First-principles data

Al3Ga3N5P (Cm, #8), neutral Al antisite on the Ga site (site 1 of 3), 36-atom cell; HSE; computed largest energy gap near the Fermi level 0.915 eV; computed gap between the highest occupied and lowest unoccupied levels 0.915 eV
Cu2FeSiSe4 (Fmm2), Al substituting for Si, 1 in 4; HSE; computed largest energy gap near the Fermi level 1.393 eV; computed gap between the highest occupied and lowest unoccupied levels 0.000 eV
Ba3HfSn2O9 (P-3m1), Bi substituting for Sn, 16.7% Bi; HSE; computed largest energy gap near the Fermi level 1.995 eV; computed gap between the highest occupied and lowest unoccupied levels 0.592 eV; total spin moment per cell 1 μ_B; maximum atom-resolved spin moment 0.236 μ_B
GaIn2Sc2N5 (R3m, #160), N-site C (next to 6 Sc), 20% C; HSE; computed largest energy gap near the Fermi level 0.349 eV; computed gap between the highest occupied and lowest unoccupied levels 0.000 eV